First-principles data

- Nb2Co5Ir in I4/mmm: PET-OMat-S (machine-learned potential) formation enthalpy -0.22 eV/atom
- In2Ni2Rh4BC in I4/mmm, tetragonal: LAK (remark: doubtful: it includes the strain energy of another functional's geometry) formation enthalpy -0.24 eV/atom
- Mg-Y-Ag compound MgYAg6 in C2/m, monoclinic: DFT (PBEsol) formation enthalpy -0.21 eV/atom
- KBr2 in C2/m: HSE06 hybrid DFT (remark: doubtful: it includes the strain energy of another functional's geometry) formation enthalpy -1.30 eV/atom
- Pt-Cu compound Pt7Cu5 in Pmm2, orthorhombic: r2SCAN+rVV10 (remark: doubtful: it includes the strain energy of another functional's geometry) formation enthalpy -0.13 eV/atom
- Cs2NiBrCl5 in I4mm: r2SCAN meta-GGA formation enthalpy -1.40 eV/atom
- A15 PtTa3: HSE06 hybrid DFT (remark: doubtful: it includes the strain energy of another functional's geometry) formation enthalpy -0.51 eV/atom
- Cs2GeCl5Br in I4mm, tetragonal: DFT-LDA (remark: doubtful: it includes the strain energy of another functional's geometry) formation enthalpy -1.59 eV/atom